Simulation summary

* Zr₅Mg₄ (space group I4/mmm), (100)-oriented surface, 4.7 Å thin film: HSE12s work function 3.4 eV
* Cu₂LaMg, (10-10) slab, ca. 8 Å thick, outermost copper exchanged for gold: r2SCAN work function 3.3 eV
* ordered Ta₀.₅Nb₀.₅W₀.₅Mo₀.₅ (space group P4mm), (110)-oriented surface, 6.8 Å thin film: r2SCAN+SOC work function 4.7 eV
* Ag₄Pd₂Ba (space group I4/mmm), (100)-oriented surface, 7.0 Å thin film: r2SCAN work function 3.7 eV
* ZnCr₄V₅ (space group P4/mmm), (110)-oriented surface, 6.2 Å thin film: PBEsol work function 4.9 eV
* Ni₃IrB₂, (100) slab, ~11 Å slab cut parallel to the {111} planes of the cubic parent structure: HSE06 work function 5.2 eV
* Ti₂CO, (110) slab, around 8 Å in thickness: rev-vdW-DF2 work function 3.3 eV
* NbW₂TiO₈, (010) slab, slab thickness of about 10 Å, indexed in the ordered cell, O atoms nearest the surface replaced with Se: r2SCAN work function 4.8 eV
* InRuLa₃, (10-10) slab, approximately 13 Å thick, indexed in the unit cell of the ordered structure: BLYP work function 1.9 eV
* ScZrZn3 (space group Cmcm), (010) surface, 12.7 Å film: HSE06 work function 3.2 eV
* AlCu₅Pt₄ (space group P-1), (100)-oriented surface, 8.4 Å thin film: r2SCAN+SOC work function 4.9 eV
* PtSbAs (space group P21/c), (010) surface, 9.4 Å film: PBEsol work function 4.8 eV
* IrZrSi, (100) slab, around 13 Å in thickness: optB88-vdW work function 4.7 eV
* Ni2GaGe2 (space group Pmmn), (100) surface, 8.0 Å film: PBEsol work function 4.7 eV
* Al₂RhRu (space group Fm-3m), (110)-oriented surface, 10.5 Å thin film: MVS work function 4.7 eV
* Sc₃As₂S (space group Immm), (010)-oriented surface, 8.0 Å thin film: PBEsol work function 3.6 eV